formula	space group	system	method	remark	result	experiment
BaPb2Te3	P-3m1	+0.5% (0001) biaxial strain	DD-r²SCANH	-	onset of strong absorption (10 per μm) 2.360 eV; reflectance at 589 nm 39.11 %; refractive index at 589 nm 4.337; extinction coefficient at 589 nm 0.079; refractive index at 193 nm 0.904; extinction coefficient at 193 nm 1.218	-
ZnCd3S4	Pm	-	PBEsol	-	onset of strong absorption (10 per μm) 2.988 eV; reflectance at 589 nm 21.60 %; refractive index at 589 nm 2.713; extinction coefficient at 589 nm 0.236; refractive index at 193 nm 2.468; extinction coefficient at 193 nm 1.763	-
CaLaBiZrO6	R3	-	r²SCANh	-	onset of strong absorption (10 per μm) 5.169 eV; reflectance at 589 nm 13.05 %; refractive index at 589 nm 2.131; extinction coefficient at 589 nm 0.000; refractive index at 193 nm 3.010; extinction coefficient at 193 nm 0.867	-
filled beta-cristobalite-type CsTaN2	-	-	mBJ	-	onset of strong absorption (10 per μm) 3.048 eV; reflectance at 589 nm 17.99 %; refractive index at 589 nm 2.473; extinction coefficient at 589 nm 0.000; refractive index at 193 nm 1.857; extinction coefficient at 193 nm 0.614	-
ZnGa2S2TeSe	P1	-	HSE06	-	onset of strong absorption (10 per μm) 3.362 eV; reflectance at 589 nm 20.50 %; refractive index at 589 nm 2.655; extinction coefficient at 589 nm 0.000; refractive index at 193 nm 2.591; extinction coefficient at 193 nm 1.917	-
VSn2O6	P4_2/mnm	using the MoSn2O6 cell parameters	HSE06	-	onset of strong absorption (10 per μm) 4.543 eV; reflectance at 589 nm 13.39 %; refractive index at 589 nm 2.154; extinction coefficient at 589 nm 0.000; refractive index at 193 nm 2.115; extinction coefficient at 193 nm 0.767	-
SrCu2SiS4	I-42m	-	GW (G0W0 from HSE06)	-	onset of strong absorption (10 per μm) 3.743 eV; reflectance at 589 nm 18.65 %; refractive index at 589 nm 2.521; extinction coefficient at 589 nm 0.000; refractive index at 193 nm 2.611; extinction coefficient at 193 nm 0.981	-
Na2MnSnS4	I-4	using the Na2MnSnSe4 cell parameters	DD-PBE0	doubtful: the result may have an error that comes from the set-up or the analysis	onset of strong absorption (10 per μm) 2.992 eV	-
beta-gallium selenide	P6_3/mmc	+1% strain along [0001], no Poisson relaxation	r²SCAN+D3(BJ)	-	onset of strong absorption (10 per μm) 3.159 eV; reflectance at 589 nm 24.49 %; refractive index at 589 nm 2.958; extinction coefficient at 589 nm 0.046; refractive index at 193 nm 1.853; extinction coefficient at 193 nm 2.014	unstrained GaSe (phase not stated): refractive index 2.6 (mid-infrared)
PdGeS	Pca2_1	+0.75% (010) biaxial strain	PBEsol	-	onset of strong absorption (10 per μm) 0.890 eV; reflectance at 589 nm 55.83 %; refractive index at 589 nm 4.732; extinction coefficient at 589 nm 3.162; refractive index at 193 nm 1.428; extinction coefficient at 193 nm 1.736	-
MgSnS2	P4/nmm	using the MgSnSe2 cell parameters	PBEsol	doubtful	onset of strong absorption (10 per μm) 1.299 eV; extinction coefficient at 589 nm 0.942	-
K2SrPbSn2O7	P3	-	LAK	-	onset of strong absorption (10 per μm) 3.409 eV; reflectance at 589 nm 10.06 %; refractive index at 589 nm 1.929; extinction coefficient at 589 nm 0.000; refractive index at 193 nm 1.636; extinction coefficient at 193 nm 0.763	-
LaInCu2Te4	P2/m	-	r²SCAN	-	onset of strong absorption (10 per μm) 1.423 eV; reflectance at 589 nm 35.27 %; refractive index at 589 nm 3.548; extinction coefficient at 589 nm 1.114; refractive index at 193 nm 1.477; extinction coefficient at 193 nm 1.975	-
TaCoSi	F-43m	-	TASK	-	onset of strong absorption (10 per μm) 2.295 eV; reflectance at 589 nm 46.20 %; refractive index at 589 nm 5.241; extinction coefficient at 589 nm 0.146; refractive index at 193 nm 2.178; extinction coefficient at 193 nm 2.652	-
HgZnSi2O6	P3m1	-	mBJ	-	onset of strong absorption (10 per μm) 3.796 eV; reflectance at 589 nm 11.01 %; refractive index at 589 nm 1.989; extinction coefficient at 589 nm 0.083; refractive index at 193 nm 2.020; extinction coefficient at 193 nm 0.487	-
gold(III) chloride	P2_1/c	+1.5% shear, axes [001] and [010]	GW (G0W0 from r²SCAN)	-	onset of strong absorption (10 per μm) 3.514 eV; reflectance at 589 nm 13.88 %; refractive index at 589 nm 2.188; extinction coefficient at 589 nm 0.000; refractive index at 193 nm 1.554; extinction coefficient at 193 nm 1.249	-